DFT results

Crystal; System; Method; Remark; Internuclear distance of the molybdenum-hydrogen bond [Å]; Minimum bond distance r_min(Mo–Mo) [Å]; Upper end of the Mo–Mo bond-length range [Å]; Molybdenum–carbon bond distance to the adsorbate [Å]; Molybdenum–gallium bond distance to the adsorbate [Å]
bare Mo(110) surface; "surface Mo atom (bonded to H and 10 Mo, and to C and Ga of the adsorbate; 0.2 Å above the adsorbate-free surface's top heavy atom) beside reacted GaEt3 (split into C4H10Ga (on Mo) and C2H5 (on Mo)), adsorption density 0.89 nm⁻²"; r2SCAN+rVV10; other products may be lower; 2.04; 2.75; 3.25; 2.34; 2.74